compound & symmetry & functional & formation energy [eV per atom] & lab value \\
\hline
Cs5 Ni1 O6 & P$\bar{1}$, #2 & r2SCAN+U & -1.22 & - \\
P3 Th4 & Pm$\bar{3}$m, #221 & r2SCAN & -1.32 & - \\
Bi1 Lu2 Sc2 Si1 Te2 & Cmmm, #65 & r2SCAN & -1.08 & - \\
HgSb & Pbca & r2SCAN+rVV10 & 0.04 & - \\
Ca1 Ge3 Se4 & R3m, #160 & B3LYP & -0.72 & - \\
Ag1 Ga1 O12 Pb2 W2 Zn2 & Ibca, #73 & r2SCAN+U & -1.78 & - \\
Hf1 Si1 & F$\bar{4}$3m, #216 & HSEsol & 0.57 & Hf1 Si1 (Pnma): formation enthalpy = -142 kJ/mol, or -0.737 eV/atom (298 K) \\
Ba3 In1 P3 & Pnma, #62 & r2SCAN & -1.15 & - \\
Hf1 O6 Pb2 Sn1 & R3, #146 & r2SCAN+rVV10 & -2.18 & - \\
Cd1 K1 Mg1 Pr1 S4 & P3m1, #156 & r2SCAN & -1.63 & - \\
Bi2 Cs5 P1 Sn1 & P2$_1$/c, #14 & r2SCAN+rVV10 & -0.53 & - \\
Pt3 Te22 & Cm, #8 & r2SCAN+rVV10 & -0.06 & - \\
Zn4In5RhV2O18 & C2/m & HSE06 & -1.72 & - \\
Sr5Nb4O15 & P321 & r2SCAN & -3.21 & - \\
O6 Ra2 Sn1 Ti1 & Fm$\bar{3}$m, #225 & HSE06 & -2.62 & - \\
WRu & P4/mmm & r2SCAN & 0.09 & - \\
Mg1 O2 Sn1 & Pca2$_1$, #29 & r2SCAN+rVV10 & -2.15 & - \\
Ga1 In2 Mg5 & I4/mcm, #140 & LDA & -0.11 & - \\
Ge1 N4 Si2 & P2$_1$/m, #11 & r2SCAN & -0.89 & - \\
B15 Ta16 & Cmm2, #35 & r2SCAN & -0.82 & - \\
Cr4C3N & P-6m2 & r2SCAN & -0.11 & - \\
mitrofanovite Pt$_3$Te$_4$ & - & vdW-DF-cx & -0.35 & - \\
B4 Mg1 Ru3 & P6$_3$/m, #176 & r2SCAN+rVV10 & -0.24 & - \\
Sr3BiGaHf4Ge3O20 & C2 & r2SCAN & -2.87 & - \\